Compound	Space group	Case	Theory	Result
LaScAl2O6	Imm2	-	GGA-PBEsol	longest Sc bond length in the first coordination shell 2.166 Å
ordered Sc0.8Al0.2N	C2/m	ε_biax = +1% in the (010) plane	GGA-PBE	longest Sc bond length in the first coordination shell 2.324 Å; lattice strain Δd/d0 of the (010) planes -0.437 %
ScAlN2	Cm	+1.5% uniaxial strain along [001]	r²SCAN	longest Sc bond length in the first coordination shell 2.168 Å; mean transverse strain ε_trans -0.461 %
Sc3TaO7	C2221	-0.8% biaxial strain in the (010) plane	GGA-PBEsol	longest Sc bond length in the first coordination shell 2.339 Å; lattice strain Δd/d0 of the (010) planes 0.446 %